First-principles data

alpha-arsenic telluride (C2/m, #12), Si-for-Te substitution, on the 4i site with 3 As neighbours at a mean 2.82 Å by DD-RSH-CAM (remark: a further charge may be stable; a lower state may be missing; this method missed its lab check) => highest stable charge state 0.00 e, lowest stable charge state -2 e
wurtzite Al0.75Sc0.25N alloyed with Ga at 16.7% of the cation sites, (0001) film at +1% biaxial strain, one quasi-random Al28Sc12Ga8N48 cell by r2SCAN meta-GGA (remark: the same calculation in r2SCAN+rVV10 missed its lab check) => kt2 (electromechanical coupling) 15.8 %
glassy InGaZnO4, Zn atom (neighbours O at 1.91, 1.98 and 2.01 Å; H at 1.74 Å; nearest metal Ga at 2.91 Å; 1.74 Å from the defect) at an O vacancy holding two H (charge +2; as one H on metal and a hydroxyl; the missing O was bonded to 2 In, 1 Ga and 1 Zn; nearest metals In at 2.0 Å, Zn at 2.1 Å, Ga at 2.3 Å, In at 2.8 Å and Zn at 3.2 Å) by r²SCAN ΔSCF (remark: not checked against measurements; a learned potential made the glass; without the cell's charged background, about 0.2 eV higher per unit of positive charge) => Zn 2p binding energy relative to the average for zinc in the defect-free film 0.41 eV
alpha-beryllium oxide, Ge-for-Be substitution, charge +2 by r²SCAN + T-matrix (remark: not checked against measurements; the defect's scattering is probably a little low; a weak resonance can come from the cell's size) => resonance frequency for phonon scattering 5.2 THz
metal-insulator-metal stack of monoclinic (010) HfO2 with (001) TiN electrodes and an additional oxygen dose of 3.7 × 10¹⁴ atoms/cm², O atom (bonded to 3 Hf at 2.07 to 2.27 Å; 2.3 Å from the defect's centre; 4.7 Å into the monoclinic HfO2(010) from the electrode's outer plane) at an O vacancy (4.3 Å into the monoclinic HfO2(010) from the electrode's outer plane) in a stack by PBEsol ΔSCF on r²SCAN geometries (remark: atoms' shifts narrowly missed their lab check; one small model of the interface; includes a wider rearrangement of the stack; the oxide's binding energies are probably too high) => O 1s XPS peak position in binding energy (E_F = 0, calibrated to one measured peak) 530.94 eV
magnesium oxide (Fm-3m, #225), complex of a vacancy on the Mg sublattice and a vacancy on the O sublattice, charge +1, spin 1/2, about C4v symmetry by PBEsol on HSE06 geometries => net spin magnetization summed over all Mg sites -0.01 electrons, net spin magnetization summed over all O sites 1.01 electrons
amorphous indium gallium zinc oxide with an atomic ratio of In:Ga:Zn = 1:1:4, O atom (neighbours Ga at 1.83 Å (which has 4 O), Zn at 1.92 Å (4 O), In at 2.28 Å (6 O)), defect-free, quenched sample 2, rearranged to a lower form, 1 eV broadening, energy scale calibrated to ZnO's measured peak by r²SCAN with a full core hole (remark: not checked against measurements; a learned potential made the glass) => oxygen K-edge photoabsorption cross section at peak 1 of 3 1.05 Mb, oxygen K-edge photoabsorption cross section at peak 2 of 3 0.87 Mb, O K-edge XAS peak height (absolute cross section, 3rd of 3 peaks) 0.41 Mb
a-SiO2 with 1.4 free OH/nm², one impact of a neutral 25 eV Ar atom, incident along the normal, on a line that passes 0.34 Å from O 0.6 Å below the top and 1.46 Å from Si 1.2 Å below the top, slab at 0 K, depths below the host's highest atom, negative above it by r²SCAN molecular dynamics (remark: one trajectory, not a mean; a learned potential made the glass) => instantaneous separation r between the projectile and its nearest neighbour at 1.2 fs 3.33 Å, instantaneous separation r between the projectile and its nearest neighbour at 7.1 fs 2.69 Å, instantaneous separation r between the projectile and its nearest neighbour at 13.1 fs 2.07 Å, instantaneous separation r between the projectile and its nearest neighbour at 19.8 fs 1.66 Å, instantaneous separation r between the projectile and its nearest neighbour at 21.3 fs 1.67 Å, instantaneous separation r between the projectile and its nearest neighbour at 32 fs 2.05 Å
zinc-blende aluminum phosphide, Zn-for-Al substitution, charge -1, no free-carrier scattering, 1e20 defects/cm³ by r²SCAN + T-matrix and Boltzmann transport (remark: this method missed its lab check on dopants that give free carriers; the defect's scattering is probably a little low) => phonon thermal conductivity at 300 K with mean free paths limited to 20 nm by boundary scattering 11.1 W/(m·K), phonon thermal conductivity at 300 K with mean free paths limited to 100 nm by boundary scattering 22.6 W/(m·K), phonon thermal conductivity at 300 K with mean free paths limited to 1000 nm by boundary scattering 38.4 W/(m·K)
gaseous Mo(EtCp)(NO), name: (ethylcyclopentadienyl)(nitrosyl)molybdenum by ωB97X-D3(BJ) (remark: a ground state's spin is unsure) => shortest center-to-ligand Mo-C distance 2.279 Å, maximum Mo–C distance (central atom to ligand) 2.404 Å, R_Mo–N 1.771 Å, EtCp-Mo-N angle 131 degrees
gaseous Co(CO)(NO)(SMe2), name: carbonyl(dimethyl sulfide)(nitrosyl)cobalt by ωB97M-V without VV10//ωB97X-D3(BJ) (remark: spin-contaminated) => μ 5.77 D
a-HfO2 with a surface OH coverage of 6.7 per nm², reaction [C5H7O2]* + HfCp(NMe2)3 → NMe2* + [C5H7O2]Hf(C5H5)(NMe2)2* (HfCp(NMe2)3 = (cyclopentadienyl)tris(dimethylamido)hafnium) at a full inhibitor layer of acetylacetone (enol) (bound by Hacac + OH* → C5H7O2* + H2O; 3.3 per nm²), 1.19 nm² cell by r²SCAN+rVV10 (remark: not checked against measurements; one patch of a glass that a learned potential made) => reaction energy to the adsorbed products, relative to the separated reactants 0.45 eV